DFT results

formula & system & method & bond order (Wiberg) between Ta and the ligand phenolic O & Ta–N(ring) WBI & min. Ta–O(hydroxo) Wiberg bond order (WBO) & Ta–OH Wiberg bond order (highest value) \\
\hline
[Ta(C9H6NO)(OH)4] in water & distorted octahedral, singlet, ligand bound by 1 phenolic O and 1 ring N; ligand, in any protonation state: 8-hydroxyquinolinate & ωB97M-V/SMD//B3LYP-D4 with no outer waters & 0.63 & 0.33 & 0.81 & 0.91 \\